Simulation summary

Task: estimate the transition-state theory on ωB97M-V//r2SCAN+rVV10 result for pyridine adsorbed on a-SiO2 slab with 4.1 surface OH per nm² (1.45 nm² cell, gas at 10 Pa) (remark: not checked against measurements; one patch of a glass that a learned potential made; the slab has a lower form).
Answer: log10 of the equilibrium fractional coverage by the intact molecule, ignoring reactions (250 °C) -2.3

Q: What does PBE0-D3(BJ)//ωB97X-D3(BJ) give for the gas-phase dissociative ionization e⁻ + GeEtCl → GeCl + C2H5⁺ + 2 e⁻ (remark: not checked against measurements)?
A: The thermochemical threshold energy at 0 K is 10.63 eV.

Task: estimate the PBEsol + Boltzmann transport with a constant mean free path result for MnP-type PdGe (r2SCAN structure, axes b < a < c) (remark: the same calculation in r2SCAN missed its lab check; a component's sign depends on the scattering that is assumed).
Answer: ordinary weak-field Hall coefficient at 295 K (negative if electron-like) (field along a) -0.657 ×10⁻¹⁰ m³/C, ordinary weak-field Hall coefficient at 295 K (negative if electron-like) (field along b) -2.80 ×10⁻¹⁰ m³/C, ordinary weak-field Hall coefficient at 295 K (negative if electron-like) (field along c) -0.115 ×10⁻¹⁰ m³/C and ordinary weak-field Hall coefficient at 295 K (negative if electron-like) (averaged over directions) -1.19 ×10⁻¹⁰ m³/C

Task: estimate the HSE result for a V_O + NH complex near the a-HfO2/a-In2O3 interface (5.4 Å into the amorphous HfO2 from interface 1) (remark: one site in one model; the passivant doesn't stay bonded at the defect; this method missed its lab check).
Answer: isotropic N-14 hyperfine coupling of the atom with the most spin (charge state +3) 28.5 MHz

Task: estimate the dielectric-dependent range-separated hybrid r2SCAN result for Zr on W's site beside O on Se's site in free-standing monolayer 2H-WSe2.
Answer: most stable charge with Fermi level in mid gap -1 e, highest stable charge 1 e and lowest stable charge -2 e

Q: What does r²SCAN give for an O atom (bonded to 2 Ga and 1 Zn; 2.66 Å from the defect) at interstitial H (charge -1; as H on metal; nearest metals Zn at 1.7 Å, Zn at 1.8 Å, In at 2.1 Å, In at 3.1 Å and In at 3.3 Å) in amorphous In-Ga-Zn oxide (In:Ga:Zn = 2:1:1) (remark: not checked against measurements; a learned potential made the glass; usually not the lowest form at this charge; without the cell's charged background, about 0.2 eV higher per unit of positive charge; with the core hole its sign may differ)?
A: The initial-state O 1s binding-energy shift (relative to its element's mean in the defect-free film) is -0.27 eV and the initial-state O 1s binding-energy shift (relative to the same atom without the defect) is -0.30 eV.

Task: estimate the r2SCAN+rVV10 result for the reaction Si-CH3 + HF → Si-F + CH4 of one molecule with one Si-CH3 bond in Si36N22C28H54 model of a-SiCN:H at 39 at% H (at one 1.87 Å bond picked as typical, with the attacked Si bonded to 1 H and 3 C, and the leaving C to 3 H and 1 Si at angles of 105°, 113° and 114° to the bond, at the transition state) (remark: the glass is a bond-switching model).
Answer: Bader charge of the attacked Si 2.74 e, Bader charge of the leaving C -0.59 e, Bader charge of the molecule's F -0.79 e and Bader charge of the transferred H 0.37 e

Q: What does r²SCAN give for an O atom (bonded to 3 In and 1 Zn; 3.81 Å from the defect) at an O vacancy (charge 0; the missing O was bonded to 2 In and 2 Ga; nearest metals In at 2.1 Å, In at 2.1 Å, Ga at 2.1 Å, Ga at 2.4 Å and In at 3.5 Å) in amorphous In-Ga-Zn oxide (In:Ga:Zn = 3:2:1) (remark: not checked against measurements; a learned potential made the glass; with the core hole its sign may differ)?
A: The initial-state O 1s binding-energy shift (relative to its element's mean in the defect-free film) is -0.36 eV and the initial-state O 1s binding-energy shift (relative to the same atom without the defect) is -0.20 eV.

Q: What does r²SCAN give for a Zn atom (bonded to 4 O; 3.98 Å from the defect) at an O vacancy (charge 0; the missing O was bonded to 1 In and 3 Zn; nearest metals In at 1.7 Å, Zn at 1.8 Å, Zn at 1.9 Å, Zn at 2.3 Å and Zn at 3.4 Å) in amorphous ternary oxide containing indium and zinc in a mole ratio of 1 to 3 (remark: not checked against measurements; a learned potential made the glass; with the core hole its sign may differ)?
A: The initial-state Zn 1s binding-energy shift (relative to its element's mean in the defect-free film) is -0.24 eV and the initial-state Zn 1s binding-energy shift (relative to the same atom without the defect) is 0.10 eV.

Q: What does ωB97M-V/SMD//B3LYP-D4 give for the aqueous cleavage of the Si-O bond of SiF3-OSO2OH (a cluster model of SiO2 in sulfuric acid) by HF2⁻ (3 further explicit waters, etchant at 1 mol/L, associative path) (remark: this method missed its lab check)?
A: The gas-phase electronic part of the Gibbs energy barrier at 25 °C is 50.6 kJ/mol, the continuum solvation part of the Gibbs energy barrier at 25 °C is -36.4 kJ/mol, the zero-point part of the Gibbs energy barrier at 25 °C is -0.1 kJ/mol, the thermal enthalpy part of the Gibbs energy barrier at 25 °C is -2.8 kJ/mol and the entropic (-TΔS) part of the Gibbs energy barrier at 25 °C is 6.8 kJ/mol.

Task: estimate the rev-vdW-DF2 result for CH3C(CH2)CH3 on the (10-11) surface of ruthenium (remark: this method missed its lab check).
Answer: adsorption energy (negative if bound) -1.59 eV and formation energy (against CH4(g) and H2(g)) 1.71 eV

Q: What does r2SCAN with semicore states give for a Zn atom (bonded to 4 O at 1.94 to 2.04 Å) in low-density a-InGaZnO4 (ρ = 4.75 g/cm³) (defect-free, quenched sample 3) (remark: such values missed their lab check; a learned potential made the glass; the sign means little, as η is near 1)?
A: The quadrupole coupling C_Q of ⁶⁷Zn is 20.5 MHz.